Simulation summary

Task: estimate the r²SCAN result for TiAgCu (I4mm).
Answer: density ρ 8.061 g cm⁻³, mean NN distance 2.665 Å, cell length a 3.243 Å, unit cell dimension c 8.589 Å and average nearest-neighbor distance at the 10-coordinate Ti site 2.741 Å

Q: What does HSE06+D3 give for Y2H2TeSe3 (Pm)?
A: The density ρ is 4.337 g cm⁻³, the mean NN distance is 2.185 Å, the cell length a is 5.874 Å, the lattice parameter b is 4.198 Å, the unit cell dimension c is 8.454 Å and the conventional unit-cell parameter β is 91.06 degrees.

Task: estimate the r²SCAN result for Cd4SSeTe2 (Pmm2).
Answer: density ρ 6.806 g cm⁻³, mean NN distance 2.817 Å, cell length a 4.082 Å, lattice parameter b 5.861 Å, unit cell dimension c 8.320 Å and average nearest-neighbor distance at the 6-coordinate Cd site 2.923 Å

Task: estimate the r²SCAN result for RbLiTeF6 (P312).
Answer: density ρ 3.460 g cm⁻³, mean NN distance 2.144 Å, cell length a 5.497 Å, unit cell dimension c 6.125 Å and average nearest-neighbor distance at the 2-coordinate F site 2.069 Å

Task: estimate the r²SCAN result for AlAsO4 (I41/amd).
Answer: density ρ 4.682 g cm⁻³, mean NN distance 1.716 Å, cell length a 6.156 Å, unit cell dimension c 6.212 Å and average nearest-neighbor distance at the 8-coordinate Al site 2.106 Å
Experiment gives AlAsO4 (P3121) a density of 3.25 g/cm³.

Task: estimate the HSE06 result for Cs3OI (Pm-3m).
Answer: density ρ 4.399 g cm⁻³, mean NN distance 3.189 Å, cell length a 5.891 Å and average distance between Cs and its 2 nearest neighbours 2.945 Å

Task: estimate the r²SCAN result for ScZr3 (P-6m2).
Answer: density ρ 5.579 g cm⁻³, mean NN distance 3.176 Å, cell length a 3.263 Å, unit cell dimension c 10.29 Å and average nearest-neighbor distance at the 12-coordinate Sc site 3.237 Å

Q: What does r²SCAN give for MgHg3S3Te (Pmn21)?
A: The density ρ is 6.448 g cm⁻³, the mean NN distance is 2.543 Å, the cell length a is 8.487 Å, the lattice parameter b is 7.409 Å, the unit cell dimension c is 6.961 Å and the average nearest-neighbor distance at the 4-coordinate Mg site is 2.543 Å.

Task: estimate the PBEsol result for CaWSeO3 (P1).
Answer: density ρ 5.757 g cm⁻³, mean NN distance 1.975 Å, cell length a 5.857 Å, lattice parameter b 5.997 Å, unit cell dimension c 6.600 Å and mean nearest-neighbour distance of O 1.788 Å

Task: estimate the r²SCAN result for Ag3BiSe4 (P-43m).
Answer: density ρ 6.227 g cm⁻³, mean NN distance 2.626 Å, cell length a 6.094 Å and average nearest-neighbor distance at the 4-coordinate Bi site 2.719 Å

Task: estimate the r²SCAN result for MgCdSeS (P1).
Answer: density ρ 4.119 g cm⁻³, mean NN distance 2.509 Å, cell length a 4.002 Å, lattice parameter b 6.455 Å, unit cell dimension c 7.968 Å and average distance between S and its 4 nearest neighbours 2.508 Å

Q: What does r²SCAN give for Sc3Si (P63/mmc)?
A: The density ρ is 3.401 g cm⁻³, the mean NN distance is 2.949 Å, the cell length a is 6.166 Å, the unit cell dimension c is 4.832 Å and the average nearest-neighbor distance at the 12-coordinate Si site is 3.020 Å.

Task: estimate the r²SCAN result for In2GaAlP4 (Pmm2).
Answer: density ρ 4.070 g cm⁻³, mean NN distance 2.442 Å, cell length a 4.010 Å, lattice parameter b 4.015 Å, unit cell dimension c 11.41 Å and average nearest-neighbor distance at the 4-coordinate P site 2.463 Å

Task: estimate the r²SCAN+D3(BJ) result for TiPt2S3Se3 (P3m1).
Answer: density ρ 7.011 g cm⁻³, mean NN distance 2.457 Å, cell length a 3.571 Å, unit cell dimension c 16.54 Å and average nearest-neighbor distance at the 6-coordinate Ti site 2.554 Å

Q: What does HSE06 give for Cd2GeS4 (I-4)?
A: The density ρ is 4.155 g cm⁻³, the mean NN distance is 2.321 Å, the cell length a is 5.503 Å, the unit cell dimension c is 11.24 Å and the average nearest-neighbor distance at the 3-coordinate S site is 2.446 Å.

Q: What does PBEsol give for W4TaN5 (P-6m2)?
A: The density ρ is 16.11 g cm⁻³, the mean NN distance is 2.178 Å, the cell length a is 2.861 Å, the unit cell dimension c is 14.35 Å and the average nearest-neighbor distance at the 6-coordinate Ta site is 2.199 Å.

Q: What does r²SCAN give for LaInGe2 (P-3m1)?
A: The density ρ is 6.577 g cm⁻³, the mean NN distance is 2.805 Å, the cell length a is 4.462 Å, the unit cell dimension c is 11.69 Å and the average distance between Ge and its 3 nearest neighbours is 2.653 Å.

Q: What does r²SCAN give for Ni4GaAs3 (P-6m2)?
A: The density ρ is 7.873 g cm⁻³, the mean NN distance is 2.402 Å, the cell length a is 3.597 Å, the unit cell dimension c is 9.963 Å and the average nearest-neighbor distance at the 6-coordinate Ga site is 2.433 Å.

Task: estimate the r²SCAN result for AuAlS2 (P63/mmc).
Answer: density ρ 6.167 g cm⁻³, mean NN distance 2.327 Å, cell length a 3.541 Å, unit cell dimension c 14.29 Å and average nearest-neighbor distance at the 2-coordinate Au site 2.301 Å

Task: estimate the HSE06 result for Hf2Ti2N4SO (Amm2).
Answer: density ρ 5.486 g cm⁻³, mean NN distance 2.002 Å, cell length a 5.477 Å, lattice parameter b 5.484 Å, unit cell dimension c 11.22 Å and average distance between O and its 2 nearest neighbours 1.948 Å

Q: What does r²SCAN give for ScTi2Si2 (P4/mbm)?
A: The density ρ is 4.030 g cm⁻³, the mean NN distance is 2.569 Å, the cell length a is 6.923 Å, the unit cell dimension c is 3.385 Å and the average nearest-neighbor distance at the 6-coordinate Ti site is 2.656 Å.

Q: What does r²SCAN+rVV10 give for Sn3S3Se2Te (P3m1)?
A: The density ρ is 5.317 g cm⁻³, the mean NN distance is 2.670 Å, the cell length a is 3.780 Å, the unit cell dimension c is 18.62 Å and the average nearest-neighbor distance at the 6-coordinate Sn site is 2.686 Å.

Q: What does HSE06 give for SnPb3O4 (I4mm)?
A: The density ρ is 7.940 g cm⁻³, the mean NN distance is 2.239 Å, the cell length a is 5.555 Å, the unit cell dimension c is 10.90 Å and the average nearest-neighbor distance at the 4-coordinate Sn site is 2.189 Å.

Task: estimate the r²SCAN result for TaNb3Rh4In2 (Amm2).
Answer: density ρ 10.82 g cm⁻³, mean NN distance 2.705 Å, cell length a 4.531 Å, lattice parameter b 4.533 Å, unit cell dimension c 16.44 Å and average distance between Ta and its 14 nearest neighbours 2.958 Å

Q: What does r²SCAN give for Ti2S (P63/mmc)?
A: The density ρ is 4.405 g cm⁻³, the mean NN distance is 2.467 Å, the cell length a is 3.204 Å, the unit cell dimension c is 10.84 Å and the average nearest-neighbor distance at the 3-coordinate Ti site is 2.467 Å.
When Ti2S (Pnnm) is measured, the density is 4.6 g/cm³.

Task: estimate the r²SCAN result for Cu2O3 (Fdd2).
Answer: density ρ 5.930 g cm⁻³, mean NN distance 1.823 Å, cell length a 9.617 Å, lattice parameter b 11.96 Å, unit cell dimension c 3.412 Å and average nearest-neighbor distance at the 4-coordinate Cu site 1.853 Å

Q: What does PBEsol give for Ca3Ir2Au (P4/mmm)?
A: The density ρ is 9.708 g cm⁻³, the mean NN distance is 2.927 Å, the cell length a is 3.278 Å, the unit cell dimension c is 11.17 Å and the average nearest-neighbor distance at the 8-coordinate Ir site is 2.914 Å.

Task: estimate the r²SCAN result for Be3CdZn3Te7 (R3m).
Answer: density ρ 5.418 g cm⁻³, mean NN distance 2.541 Å, cell length a 4.223 Å, unit cell dimension c 73.16 Å and mean first-shell distance ⟨R⟩ for the Te site 2.581 Å

Task: estimate the PBEsol result for VPt2 (Cmcm).
Answer: density ρ 17.16 g cm⁻³, mean NN distance 2.659 Å, cell length a 8.200 Å, lattice parameter b 4.713 Å, unit cell dimension c 4.418 Å and average nearest-neighbor distance at the 12-coordinate Pt site 2.723 Å

Q: What does HSE06+D3 give for ZrW2O8 (P-3m1)?
A: The density ρ is 5.261 g cm⁻³, the mean NN distance is 1.792 Å, the cell length a is 5.882 Å, the unit cell dimension c is 6.184 Å and the average nearest-neighbor distance at the 6-coordinate Zr site is 2.073 Å.
Experiment gives ZrW2O8 (P213) a density of 5.08 g/cm³.

Q: What does r²SCAN give for Na2Ag3Br5 (C2/m)?
A: The density ρ is 5.114 g cm⁻³, the mean NN distance is 2.905 Å, the cell length a is 13.71 Å, the lattice parameter b is 4.148 Å, the unit cell dimension c is 10.07 Å and the conventional unit-cell parameter β is 119.3 degrees.

Q: What does r²SCAN give for Hf3RuN4 (Cmmm)?
A: The density ρ is 12.53 g cm⁻³, the mean NN distance is 2.179 Å, the cell length a is 6.075 Å, the lattice parameter b is 9.436 Å, the unit cell dimension c is 3.203 Å and the average nearest-neighbor distance at the 6-coordinate Ru site is 2.336 Å.